Simulation summary

- alpha-alumina, point defect P_O, charge 0, spin 1/2, about C2 symmetry, nucleus: Al with 5 O at 1.78 to 2.12 Å and 1 P at 2.12 Å, 2.12 Å from the atom with the most spin, mean of 2 alike: DFT-HSE06 (remark: the isotropic part lacks core polarization) aluminum-27 A-tensor principal value closest to zero -20.6 MHz, ²⁷Al principal hyperfine constant A_ii (middle in magnitude) -23.2 MHz, largest-magnitude principal component of A(²⁷Al) -24.2 MHz
- wurtzite aluminum nitride in P6_3mc, no. 186, point defect Ge_N, charge 0, spin 1/2, about C1 symmetry, nucleus: Al with 3 N at 1.85 to 1.88 Å and 1 Ge at 2.28 Å, 2.28 Å from the atom with the most spin: DFT-HSE06 (remark: the isotropic part lacks core polarization) aluminum-27 A-tensor principal value closest to zero 87.7 MHz, ²⁷Al principal hyperfine constant A_ii (middle in magnitude) 88.8 MHz, largest-magnitude principal component of A(²⁷Al) 143 MHz